Simulation summary

## IrBr(CO)₂ → Ir(CO)₂ + Br (gas phase)
B2GP-PLYP-D3(BJ)//ωB97X-D3(BJ) results
remark: not checked against measurements; includes a large, rough spin-orbit shift
bond dissociation energy D_0: 3.49 eV

## C on O's site with added H near the interface of amorphous SiO₂ on amorphous InGaZnO₄ (model 2), within non-crystalline SiO₂, 1.7 Å from interface no. 1
TASK results
remark: one site in one model; the passivant doesn't stay bonded at the defect; includes a wider rearrangement of the stack; an unsure charge correction; the same calculation in HSE06 missed its lab check
(+4/+3) charge transition level above the a-InGaZnO₄ VBM: 0.22 eV